DFT results

α-cristobalite SiO$_{2}$(101) slab bearing 4.9 single silanols (≡Si-OH) per square nanometer of surface, band of the Si-O stretch of OH bonded to La and Si (mixed with the motion of the slab's own bonds; the higher in wavenumber of 2 such; one mode per cell) at the reacting site after the step La-O-H* + HfCl4 → La-O-HfCl3* + HCl (earlier: LaCp3 binds at O-H and loses Cp as CpH, then H2O replaces the grafted group's Cp with OH, releasing CpH (twice)), 1.6 nm² per periodic cell
functional: rev-vdW-DF2
remark: not checked against measurements; the product may have lower forms
IR intensity per cell with the field normal to the surface: 78 km/mol